Simulation summary

According to B2GP-PLYP-D3(BJ)//ωB97X-D3(BJ), the gas-phase dissociative ionization e⁻ + SiMe2Ph → SiMe2⁺ + Ph + 2 e⁻ (remark: not checked against measurements) has a thermochemical onset at 0 K of 10.91 eV.

At the r2SCAN-D4//ωB97X-D3(BJ) level, the gas-phase dissociative ionization e⁻ + TiCpCl3 → TiCpCl2⁺ + Cl + 2 e⁻ (remark: not checked against measurements) shows a thermochemical onset at 0 K of 11.40 eV.

At the PBE0-D3(BJ)//ωB97X-D3(BJ) level, the gas-phase ion-pair formation e⁻ + Ru(PhEt)(chd) → Ru(chd)⁻ + PhEt⁺ + e⁻ (PhEt: ethylbenzene, chd: 1,3-cyclohexadiene) (remark: not checked against measurements) shows a thermochemical onset at 0 K of 11.24 eV.

According to CCSD(T)//ωB97X-D3(BJ), the gas-phase dissociative electron attachment e⁻ + SiEt(OMe) → SiEt⁻ + OCH3 (remark: not checked against measurements) has a thermochemical onset at 0 K of 3.84 eV.

At the PBE0-D3(BJ)//ωB97X-D3(BJ) level, the gas-phase ion-pair formation e⁻ + ZnH(tBu) → ZnH⁻ + tBu⁺ + e⁻ (remark: not checked against measurements) shows a thermochemical onset at 0 K of 8.32 eV.

At the B2GP-PLYP-D3(BJ)//ωB97X-D3(BJ) level, the gas-phase dissociative ionization e⁻ + GeMeF2 → GeF2 + CH3⁺ + 2 e⁻ (remark: not checked against measurements) shows a thermochemical onset at 0 K of 10.76 eV.

At the ωB97M-V//ωB97X-D3(BJ) level, the gas-phase dissociative ionization e⁻ + SnMeI2 → SnMeI⁺ + I + 2 e⁻ (remark: not checked against measurements) shows a thermochemical onset at 0 K of 9.62 eV.

At the B2GP-PLYP-D3(BJ)//ωB97X-D3(BJ) level, the gas-phase dissociative ionization e⁻ + Pd(PMe3) → Pd + PMe3⁺ + 2 e⁻ (remark: not checked against measurements) shows a thermochemical onset at 0 K of 9.91 eV.

At the B2GP-PLYP-D3(BJ)//ωB97X-D3(BJ) level, the gas-phase EI fragmentation pathway SiHFBr2 + e⁻ → SiHFBr + Br⁺ + 2e⁻ (remark: not checked against measurements) shows a thermochemical onset at 0 K of 15.67 eV.

At the r2SCAN-D4//ωB97X-D3(BJ) level, the gas-phase dissociative ionization e⁻ + AlMe2(NMe3) → AlMe(NMe3)⁺ + CH3 + 2 e⁻ (remark: not checked against measurements) shows a thermochemical onset at 0 K of 8.15 eV.

According to CCSD(T)//ωB97X-D3(BJ), the gas-phase ion-pair formation e⁻ + SnMe(OMe) → SnMe⁺ + OCH3⁻ + e⁻ (remark: not checked against measurements) has a thermochemical onset at 0 K of 8.69 eV.

According to B2GP-PLYP-D3(BJ)//ωB97X-D3(BJ), the gas-phase dissociative ionization e⁻ + Htriaz → triaz + H⁺ + 2 e⁻ (parent molecule: 1,3-diisopropyltriazene, triaz: the neutral radical of the 1,3-diisopropyltriazenido ligand) (remark: this method's mean absolute error is over its lab check's limit) has a thermochemical onset at 0 K of 17.53 eV.

According to B2GP-PLYP-D3(BJ)//ωB97X-D3(BJ), the IrCl(CO)2⁻ + CO channel of dissociative attachment to IrCl(CO)3 in the gas phase (remark: not checked against measurements) has a thermochemical onset at 0 K of -0.65 eV.

According to CCSD(T)//ωB97X-D3(BJ), the gas-phase dissociative electron attachment e⁻ + B(O)Me → BMe + O⁻ (remark: not checked against measurements) has a thermochemical onset at 0 K of 7.74 eV.

According to PBE0-D3(BJ)//ωB97X-D3(BJ), the gas-phase dissociative ionization e⁻ + SeH(SiH3) → SeH⁺ + SiH3 + 2 e⁻ (remark: not checked against measurements) has a thermochemical onset at 0 K of 12.96 eV.

According to B2GP-PLYP-D3(BJ)//ωB97X-D3(BJ), the gas-phase dissociative electron attachment e⁻ + i-C3F7CN → i-C3F7⁻ + CN (parent molecule: heptafluoroisobutyronitrile) (remark: not checked against measurements) has a thermochemical onset at 0 K of 2.30 eV.